Computed values

When cubic HfCrRuGa (No. 216) is calculated with r²SCAN, the formation energy per atom is -0.48 eV per atom. We ran r2SCAN+rVV10 on monoclinic Be2I3Cl (No. 8) and found that its formation energy per atom is -0.89 eV per atom. When tetragonal CrMn5Co2 (No. 139) is calculated with r²SCAN, the formation energy per atom is -0.13 eV per atom. We ran r2SCAN+rVV10 on monoclinic C7H6BrNO (No. 14) and found that its formation energy per atom is -0.02 eV per atom. We ran r²SCAN on trigonal Ca10(O2)(PO4)6 (No. 147) and found that its formation energy per atom is -3.09 eV per atom. When triclinic C9H13N3O4 (No. 2) is calculated with r2SCAN+rVV10, the formation energy per atom is -0.42 eV per atom. When Rb3AuI2 (Immm) is calculated with r2SCAN+rVV10, the formation energy per atom is -1.18 eV per atom. We ran r²SCAN on Y3Zn4Ga4 (Immm) and found that its formation energy per atom is -0.58 eV per atom. We ran r2SCAN+U+rVV10 on triclinic RbCoSeCl6 (No. 1) and found that its formation energy per atom is -0.97 eV per atom. We ran r²SCAN on orthorhombic Ti3Ir2CuGaAl2 (No. 38) and found that its formation energy per atom is -0.75 eV per atom. We ran r²SCAN on orthorhombic Ca6Au2In (No. 71) and found that its formation energy per atom is -0.57 eV per atom. We ran r²SCAN on BiMgRuO6 (P-31c) and found that its formation energy per atom is -1.39 eV per atom. We ran r²SCAN on orthorhombic SrCaPdAg (No. 38) and found that its formation energy per atom is -0.47 eV per atom. When trigonal BaInAs (No. 156) is calculated with r2SCAN+rVV10, the formation energy per atom is -0.90 eV per atom. When monoclinic Sr3Ag4Au2 (No. 12) is calculated with r²SCAN, the formation energy per atom is -0.47 eV per atom. When monoclinic C6H6N10O10 (No. 14) is calculated with r2SCAN+rVV10, the formation energy per atom is -0.15 eV per atom.